Calculated properties

PBEsol at r2SCAN's lattice predicts that the (C_O + La_Hf) complex in HfZrO4 (Pc) (polar orthorhombic phase, Hf and Zr in alternate (001) planes, charge +1, at a 4-fold site of O, C1 symmetry) has a mean C–O distance (defect C to 2 O neighbours) of 1.480 Å.